DFT results

formula & space group & system & method & total magnetic moment per cell [Bohr magnetons] & largest atomic spin magnetic moment [Bohr magnetons] \\
\hline
monoclinic ordered Ge$_{0.5}$Si$_{0.5}$O$_2$ & C2 & Al$_\text{Si}$ center, on 1 of 6 sublattice sites & r2SCAN & 1 & 0.216 \\